{"compound": "the gas-phase reaction SnH3(vinyl) → SnH4 + C2H2", "method": "CCSD(T)//PBE0-D3(BJ)", "remark": "not checked against measurements", "ΔH_rxn at 298 K [kJ/mol]": 149.4}
{"compound": "perovskite SrTiO₃:Ba (1 Ba_Sr per 8 f.u.)", "system": "stress-free, space group P1, pseudocubic axes a ≤ b ≤ c", "method": "DFT-LDA", "remark": "the same calculation in r2SCAN+rVV10 missed its lab check; functionals disagree on how polar it is; the cell is polar, so this may be a frozen ferroelectric's response; omits the quantum motion that keeps real SrTiO3 non-polar", "soft-mode frequency (E ∥ a) [cm⁻¹]": 43, "frequency of the soft mode polarized along b [cm⁻¹]": 30, "soft TO mode frequency for E ∥ c [cm⁻¹]": 30, "a-axis soft-mode contribution normalized to the a-axis ionic dielectric constant": 0.87, "soft-mode fraction of the ionic dielectric tensor component ε_ion,bb": 0.19, "Δε_soft/ε_ion along c": 0.30}